Task: estimate the DFT (PBE) result for ErHg (space group Pm-3m).
Answer: theoretical density 12.16 g cm⁻³, energy relative to competing phases -198 meV per atom and N(EF) 0.81 per eV per atom

Task: estimate the DFT (r2SCAN) result for Mn8Ni5Rh3 (space group Pm-3m).
Answer: theoretical density 8.27 g cm⁻³, energy relative to competing phases -5 meV per atom, energy of cohesion 4.45 eV/atom and N(EF) 0.18 per eV per atom

Task: estimate the r2SCAN+D4 result for (CNCl)4(CCl4) (space group I-4).
Answer: theoretical density 1.67 g cm⁻³ and energy relative to competing phases 336 meV per atom

Task: estimate the r2SCAN+U+rVV10 result for Ni(OH)3 (space group C2).
Answer: theoretical density 3.56 g cm⁻³ and energy relative to competing phases 46 meV per atom

Task: estimate the DFT (PBE) result for CaNi2Al3 (space group P6/mmm).
Answer: theoretical density 4.01 g cm⁻³, energy relative to competing phases 66 meV per atom, energy of cohesion 4.09 eV/atom and N(EF) 0.69 per eV per atom

Q: What does DFT (r2SCAN) give for KScP2O7 (space group P312)?
A: The theoretical density is 2.90 g cm⁻³, the energy relative to competing phases is 56 meV per atom and the energy of cohesion is 5.68 eV/atom.

Task: estimate the DFT (r2SCAN) result for Ir2B3 (space group P63/mmc) (no spin).
Answer: theoretical density 13.64 g cm⁻³, energy of cohesion 6.71 eV/atom and N(EF) 0.21 per eV per atom

Q: What does r2SCAN+U give for CsNiF4 (space group P4/n)?
A: The theoretical density is 4.75 g cm⁻³ and the energy relative to competing phases is 47 meV per atom.

Task: estimate the DFT (r2SCAN) result for ScMgIn (space group P3m1) (no spin).
Answer: theoretical density 4.60 g cm⁻³, energy of cohesion 3.06 eV/atom and N(EF) 0.52 per eV per atom

Task: estimate the DFT (r2SCAN) result for CuBF5 (space group P21).
Answer: theoretical density 2.89 g cm⁻³ and energy of cohesion 4.54 eV/atom

Task: estimate the DFT (PBE) result for U4Pt2C3 (space group P4/mmm).
Answer: theoretical density 15.13 g cm⁻³, energy relative to competing phases 63 meV per atom, energy of cohesion 6.94 eV/atom and N(EF) 1.95 per eV per atom

Task: estimate the DFT (r2SCAN) result for Cs2S2O6 (space group P63mc).
Answer: theoretical density 3.47 g cm⁻³, energy relative to competing phases 18 meV per atom and energy of cohesion 4.22 eV/atom
In the lab, Cs2S2O6 (hexagonal K1_2, P6322) shows a density of 3.49 g/cm³.

Task: estimate the r2SCAN+U+rVV10 result for CsMoCl4 (space group C2/m).
Answer: theoretical density 3.72 g cm⁻³ and energy relative to competing phases 96 meV per atom

Task: estimate the DFT (r2SCAN) result for RbMnIO6 (space group P312).
Answer: theoretical density 4.29 g cm⁻³, energy relative to competing phases -9 meV per atom and energy of cohesion 3.72 eV/atom

Task: estimate the DFT (r2SCAN) result for YGe3 (space group Cmmm).
Answer: theoretical density 6.15 g cm⁻³, energy relative to competing phases 46 meV per atom, energy of cohesion 4.41 eV/atom and N(EF) 0.27 per eV per atom

Task: estimate the optB86b-vdW result for TeSe5 (space group C2).
Answer: theoretical density 5.47 g cm⁻³ and energy relative to competing phases 4 meV per atom